formula  symmetry  system  method  onset of the high-absorption region (α ≥ 10/μm) [eV]  R at 589 nm [%]  refractive index at 589 nm  k at 589 nm  refractive index at 193 nm  k at 193 nm
AuGaS2  I-42d, No. 122  lattice parameters set to AgGaS2 values  r²SCAN  2.139  28.23  3.200  0.439  2.452  1.679
Pb3Te2Br2  C2/m, No. 12  +0.75% biaxial strain parallel to (001)  PBEsol  1.678  48.28  4.727  1.939  1.153  1.184